Computed values

formula & symmetry & case & theory & surface energy σ [J m-2] \\
\hline
Mn8Co & I4/mmm & (101) surface, 12.5 Å film & MEAM (force field) & 1.61 \\